First-principles data

* AgSnO(PO4) [C2/c], Al on Sn's site, in equilibrium with the phases into which the crystal would decompose: r²SCAN with HSE06 band edges (remark: further charges may be stable) formation energy (charge 0, Fermi level at VBM) 0.81 eV